First-principles data

PET-OMat-S (machine-learned potential) predicts that a neutral Se vacancy (next to 1 Ca and 2 Th) in Rb2CaThSe4 (P2/m) (32-atom cell, from the pure elements) has a formation energy E<sub>f</sub> of 4.56 eV.
r2SCAN meta-GGA predicts that a neutral vacancy on the S sublattice (V_S) in Cu2ZnGeS2Se2 (Fmm2) (32-atom cell, from the pure elements) has a formation energy E<sub>f</sub> of 2.44 eV.
DFT (PBEsol) gives a neutral boron interstitial (B<sub>i</sub>) in PdCu<sub>4</sub> (C2/m, monoclinic) (30-atom supercell, Pd-rich conditions) a formation energy E<sub>f</sub> of 1.25 eV.
r²SCAN+rVV10 gives a neutral P-on-In antisite (site 2 of 3) in In4GaAl3P8 (Cm) (32-atom cell, from the pure elements) a formation energy E<sub>f</sub> of 2.51 eV.